First-principles data

Compound; Symmetry; Case; Method; Result
RhNiLiO4; #74; -; PBE+U; volume 10.8 Å³/atom
MnBaSb2; #139; -0.75% uniaxial strain along [110]; PBE; magnetic moment 0.00 μB/atom
Sn2Si5Ge7; #44; Imm2 order with 29% unlike pairs; r²SCAN+rVV10; volume 23.0 Å³/atom
RuTiBa2O6; #225; -; r2SCAN; formation energy -2.73 eV/atom